First-principles data

r2SCAN + defect scattering theory run on platinum silicide (PtSi) in Pnma, no. 62, C(i) (remark: not checked against measurements; the crystal distorts easily, so it may depend on the cell; a host atom left its site as it relaxed; may depend on the cell's size) finished: residual resistivity in the dilute limit (averaged over directions) = 54.3 μΩ cm per at.%
HSE06-D3(BJ)//r2SCAN+rVV10 with a ωB97M-V cluster correction run on Si(110) with H termination away from the reaction site, reaction SiH3Cl(g) → SiH3* + Cl* (dissociative adsorption) at two bonded surface atoms (bare Si and bare Si), lateral cell area of 1.25 nm² (remark: not checked against measurements) finished: adsorption energy before reaction (negative if bound) = -0.50 eV, reaction energy (from the separated reactants to the product) = -2.44 eV
rev-vdW-DF2 run on Cu(110) with one Cu atom 3.7 Å below the surface replaced by Ru (remark: this method missed its lab check on pure metals) finished: substitution energy (Ru taken from solid Ru, Cu returned to solid Cu) = 0.93 eV
r2SCAN+rVV10 run on slab model of the monoclinic HfO2 (-111) surface (P21/c, free-standing, 8 cation layers), F substituted for O at 2 F per O, 4 O replaced per 44 Å² on each face (remark: the same calculation in HSE06 missed its lab check; the k-mesh can miss a band edge) finished: ionisation energy (from the bulk band edge, mean of both faces) = 9.98 eV
ωB97M-V//PBE0-D3(BJ) run on gas-phase reaction Hf(OMe)3(OEt) → Hf(OMe)2(OEt) + OMe (remark: not checked against measurements) finished: bond dissociation enthalpy at 298 K = 483.0 kJ/mol, Gibbs energy of reaction at 298 K and 1 bar = 428 kJ/mol, Gibbs energy of reaction at 500 K and 1 bar = 387 kJ/mol, Gibbs energy of reaction at 700 K and 1 bar = 346 kJ/mol
rev-vdW-DF2 run on HBr adsorbed on the N-terminated (10-11) surface of ε-TaN (remark: this method missed its lab check) finished: adsorption energy (negative if bound) = -0.85 eV
DFT-HSE06 run on ferroelectric LiNbO3 in R3c, interstitial Ru (remark: a lower state may be missing; a further charge may be stable; the carriers may be the host's own; a charge may not be stable; this method missed its lab check) finished: highest stable charge = 6 e
r2SCAN+rVV10 run on o-ZrO2 (Pca2₁, polar), monodomain (101) film at a biaxial strain of 0%, Voigt axes set with 1 on the long axis and 3 on the polarization vector counted from the fluorite structure (remark: not checked against measurements) finished: piezoelectric constant d33,f of a clamped film (along its normal) = -4.14 pm/V
r2SCAN+rVV10//rev-vdW-DF2 run on B2 ZnCu (remark: not checked against measurements; has imaginary modes) finished: energy of formation = -0.1 eV/atom; vs measured: formation enthalpy = -23.45 kJ/mol (β′, 298 K)
DFT-HSE06 run on α-quartz silica in P3221, no. 154, Mg(Si), defect charge -1, electron spin 1/2, point symmetry ~C1 (remark: HSE06, which gave the structure, may spread the hole too far) finished: net spin on all the Mg atoms = -0.01 electrons, net spin on all the O atoms = 1.01 electrons, net spin on all the Si atoms = -0.01 electrons
CCSD(T)//ωB97X-D3(BJ) run on the gas-phase dissociative ionization e⁻ + NiI(NH2) → Ni(NH2)⁺ + I + 2 e⁻ (remark: not checked against measurements) finished: thermochemical threshold energy at 0 K = 10.57 eV
PBEsol on HSE06 geometries run on wurtzite gallium nitride in P63mc, no. 186, Mg(Ga), charge 0, spin 1/2, about C1 symmetry, nucleus: Mg with 4 N at 2.03 to 2.05 Å, part of the defect, 2.05 Å from the atom with the most spin (remark: may not be the lowest state of this charge; the cell is far too small for this state; not a gapped ground state in this method; the isotropic part lacks core polarization) finished: isotropic ²⁵Mg hyperfine coupling a = 0.99 MHz, axial ²⁵Mg hyperfine coupling b (A∥ = a + 2b) = -0.11 MHz
DD-r2SCAN run on beta-silicon nitride, Fe(i), μ_tot(q = -1) = 3 μB, μ_tot(q = -2) = 2 μB, q = -2 in a metastable atomic configuration (remark: such values missed their lab check) finished: emission width at 0 K (hole capture at charge -2) = 0.53 eV
r2SCAN+rVV10 run on wurtzite GaN with Be on 16.7% of the cation sites and Ti on 16.7% of the cation sites, stress-free, one quasi-random Ga32Be8Ti8N48 cell finished: volume per cation site = 21.67 Å³, c/a ratio = 1.608, mean internal parameter u = 0.3797
r2SCAN with semicore states run on amorphous In-Ga-Zn-O (In:Ga:Zn = 2:1:1), In atom (bonded to 5 O at 2.06 to 2.28 Å), pristine structure from quench run 2 (remark: such values missed their lab check, which had only other elements; a learned potential made the glass) finished: quadrupole coupling C_Q of ¹¹⁵In = 193 MHz
a collision-limit estimate on r2SCAN-D4//PBE0-D3(BJ) run on gas-phase reaction Se(NCO)2 → Se(NCO) + NCO (remark: not checked against measurements) finished: log10 of an upper bound on the high-pressure rate constant in s⁻¹ (200 °C) = -8.6, log10 of an upper bound on the high-pressure rate constant in s⁻¹ (300 °C) = -3.9, log10 of an upper bound on the high-pressure rate constant in s⁻¹ (400 °C) = -0.6
rev-vdW-DF2 run on the reaction Ru(CH2CHCHCH2)* + O* → Ru(CH2CHCHCH)* + OH* on Ru(0001) (remark: this method missed its lab check) finished: activation barrier from the separately adsorbed reactants = 1.51 eV
r2SCAN-D4/SMD//B3LYP-D4 run on the aqueous cleavage of the Si-O bond of Si(OH)2F-OSiH3 (a cluster model of SiO2) by HF with acetic acid, 3 further explicit waters, etchant at 1 mol/L, its parts already together, associative path (remark: this method missed its lab check) finished: Gibbs energy of the product complex relative to the separated reactants (25 °C) = 10.1 kJ/mol
r2SCAN on r2SCAN+rVV10 geometries run on clean amorphous InGaZnO4 surface, Cl atom (bonded to Ga of the surface) of reacted SiCl4 (split into Cl3Si (on O and Zn) and Cl (on Ga)), adsorbate coverage of 0.86 per nm² (remark: one small patch, and a learned potential made the glass; other products may be lower) finished: Bader charge of Cl (ground state) = -0.58 e, Bader charge of Cl (with the core hole, counting its charge) = 0.13 e, adsorbate's gain of Bader electrons with the core hole (which overstates the charge transfer) = 0.27
HISS + transition-state theory with a kT/h prefactor run on O-vacancy defect near the interface of an amorphous Al2O3 film on amorphous InGaZnO4, 1.2 Å into the amorphous Al2O3 from interface 1, total charge +1, reaction: H in the O vacancy → the vacancy + H on a nearby anion (remark: one path at one site in one model; the reactants have a lower arrangement; not checked against measurements) finished: log10 of the zero-point-corrected forward rate per second (at 125 °C) = -13.0, log10 of the zero-point-corrected forward rate per second (at 400 °C) = -2.2
r2SCAN+rVV10 run on bare W(110), H2 adsorbed on a full inhibitor layer of bis(dimethylamino)dimethylsilane (bound by SiMe2(NMe2)2 → SiC4H12N* + C2H6N*; 1.3 per nm²), 1.48 nm² cell (remark: this method missed its lab check on layers' densities and losses) finished: molecular adsorption energy (negative if bound) = -0.05 eV
r2SCAN ΔSCF on r2SCAN+rVV10 geometries run on clean MgO(100), surface Mg atom (bonded to 5 O, and to Cl of the adsorbate; 0.1 Å above the adsorbate-free surface's top heavy atom; one of 2 alike) beside intact adsorbed SiH2Cl2, adsorbate coverage of 0.71 per nm² (remark: its lab check passed, but had no case like this; a bond of the surface opens) finished: core-level Mg 2p3/2 binding-energy shift (relative to the substrate's own line) = 0.73 eV, initial-state part of the Mg 2p3/2 shift (relative to the substrate's own line) = 0.56 eV, final-state (screening) part of the Mg 2p3/2 shift (relative to the substrate's own line) = 0.17 eV
optB88-vdW//rev-vdW-DF2 run on O–Si bond scission of SiO* to O* + Si* over the Al termination of RuAl(100) (remark: the same calculation in rev-vdW-DF2 missed its lab check) finished: activation barrier from the adsorbed reactant = 0.91 eV, energy of the transition state relative to the gas-phase reactant = -1.61 eV
PBE0-D3(BJ)//ωB97X-D3(BJ) run on gas-phase ion-pair formation e⁻ + GeMe3I → GeMe2I⁺ + CH3⁻ + e⁻ (remark: not checked against measurements) finished: thermochemical threshold energy at 0 K = 10.08 eV